DFT results

PBEsol run on TiNbRu₃Ga [No. 38], +1.5% uniaxial strain along [001] finished: volume per atom = 14.4 Å^3/atom
PET-OMat-S+D3(BJ) (machine-learned potential) run on Al₃P₂As [No. 115], at 2 GPa finished: isotropic average of the lattice thermal conductivity tensor at room temperature = 36.90 W/m-K, lattice thermal conductivity perpendicular to the c axis at room temperature = 42.67 W/m-K, phonon thermal conductivity along the c-axis at room temperature = 25.36 W/m-K, isotopically pure lattice thermal conductivity κ_pure at room temperature, averaged over x, y and z = 36.90 W/m-K